{"formula": "CO2", "sg": "P42/mnm", "xc": "HSE06+D3", "unit cell dimension c [Å]": 4.817, "mass density [g/cc]": 1.607, "⟨d_NN⟩ [Å]": 1.162, "shortest bond length from C to its first coordination sphere [Å]": 1.162, "largest C–ligand distance in the first coordination shell [Å]": 1.162, "lab value": "CO2 (solid, Pa-3): density = 1.56 g/cm³ (solid)"}
{"formula": "ordered CdPbS0.5SeTe0.5", "sg": "Amm2, orthorhombic", "xc": "r2SCAN+D3(BJ)", "remark": "doubtful: it includes the strain energy of another functional's geometry", "E_f [eV atom⁻¹]": -0.5}
{"formula": "GaAl2B2Sb5", "sg": "R3m", "xc": "HSE06", "calculated E_g (direct) [eV]": 0.198}
{"formula": "Rh3Ni3Cu2Al8", "sg": "P4/mmm", "xc": "WC", "remark": "doubtful: it includes the strain energy of another functional's geometry", "E_f [eV atom⁻¹]": -0.7}
{"formula": "WRu8", "sg": "I4/mmm", "xc": "PBEsol", "average volume per atom [Å3/atom]": 14}
{"formula": "Pb3MgO", "sg": "Pm-3m", "xc": "MACE-MPA-0 (machine-learned potential)", "compression modulus [GPa]": 56}
{"formula": "uranium cobalt germanide (UCo2Ge2)", "sg": "I4/mmm, tetragonal", "case": "under biaxial strain of +0.8% in the (001) plane", "xc": "PBEsol+SOC", "remark": "doubtful: the cells may be in different spin or electronic states, so their differences needn't come from the stated change", "average DOS within approximately ±0.2 eV of the Fermi level [states/eV per atom]": 2.092, "highest spin magnetic moment among all atomic sites [Bohr magnetons]": 1.226, "maximum absolute m_orb over all atomic sites [Bohr magnetons]": 2.024}
{"formula": "ordered Au4AgIn0.5Ga0.5", "sg": "P2/m, monoclinic", "xc": "HSE06", "calculated E_g [eV]": 0.0}
{"formula": "Ag-Au-Al compound Ag3Au5Al6", "sg": "Amm2, orthorhombic", "case": "5 GPa", "xc": "r2SCAN", "unit-cell parameter a [Å]": 4.796, "unit cell dimension b [Å]": 4.797, "unit cell dimension c [Å]": 19.23, "mass density [g/cc]": 11.04, "⟨d_NN⟩ [Å]": 2.639, "shortest bond length from Al to its first coordination sphere [Å]": 2.576}
{"formula": "Be3Zn3SeTe5", "sg": "P3m1, trigonal", "xc": "HSEsol", "calculated E_g (direct) [eV]": 1.854, "hole effective mass (harmonic mean over directions) [mₑ]": 0.353}
{"formula": "Ti3Co5", "sg": "P4/mmm", "xc": "PBEsol", "remark": "doubtful: two programs disagree under PBEsol", "net magnetization [Bohr magnetons per atom]": 0.5}
{"formula": "CuIn6Sb2", "sg": "P-62m", "xc": "r2SCAN", "remark": "doubtful", "average DOS within approximately ±0.2 eV of the Fermi level [states/eV per atom]": 0.457}
{"formula": "Ba2SrCaTe4", "sg": "P2/m", "xc": "r2SCAN", "remark": "doubtful", "average electron effective mass [mₑ]": 0.38}
{"formula": "Al3B3N3SbP2", "sg": "P31m, trigonal", "case": "under biaxial strain of +0.75% in the (0001) plane", "xc": "DD-r2SCANH", "threshold energy for strong absorption (10 per micrometer) [eV]": 3.377, "R at 589 nm [%]": 23.82, "optical constant n at 589 nm": 2.905, "optical extinction coefficient at a wavelength of 589 nm": 0.049, "optical constant n at 193 nm": 2.495, "optical extinction coefficient at a wavelength of 193 nm": 1.726}
{"formula": "silver aluminum tin oxide (AgAlSnO4)", "sg": "I-4, tetragonal", "xc": "HSE06", "calculated E_g (direct) [eV]": 1.255}
{"formula": "Ge4SSe3", "sg": "Pm", "case": "-1% uniaxial strain along [010]", "xc": "rev-vdW-DF2", "hole effective mass (harmonic mean over directions) [mₑ]": 0.406, "strain-induced change in total energy [meV/atom]": 0.368, "σ (uniaxial, tension positive) [GPa]": -0.535}
{"formula": "Ti8Ir3Cu5", "sg": "P4mm", "xc": "SevenNet-0 (machine-learned potential)", "remark": "without LO-TO splitting", "highest phonon wavenumber at q = 0 (without LO–TO splitting) [cm^-1]": 264}
{"formula": "calcium lanthanum titanium phosphide (CaLa2TiP4)", "sg": "P2/m, monoclinic", "case": "constrained to the CaY2TiP4 lattice", "xc": "vdW-DF-cx", "calculated E_g [eV]": 0.0}
{"formula": "V2Si5C7", "sg": "R3m", "xc": "PBEsol", "average volume per atom [Å3/atom]": 11}
{"formula": "lanthanum ruthenium manganese silicide (LaRuMnSi2)", "sg": "I-4m2, tetragonal", "xc": "LDA", "remark": "doubtful", "frequency of the lowest Γ-point optical mode (negative values denote imaginary frequencies) [cm^-1]": 140.5}
{"formula": "K2LiCuPbO4", "sg": "Cm", "xc": "r2SCAN", "E_f [eV atom⁻¹]": -1.3}
{"formula": "TaNb2Ni2Al7", "sg": "Cm", "xc": "r2SCAN", "calculated E_g [eV]": 0.0}
{"formula": "lead manganese tungstate (Pb2MnWO6)", "sg": "P21/c, monoclinic", "xc": "HSE06", "remark": "not the ground state", "calculated E_g [eV]": 2.5}
{"formula": "ordered InSbS1.5Te1.5", "sg": "P2/m, monoclinic", "case": "under +3.6% shear between [100] and [010]", "xc": "TM", "calculated E_g [eV]": 0.0}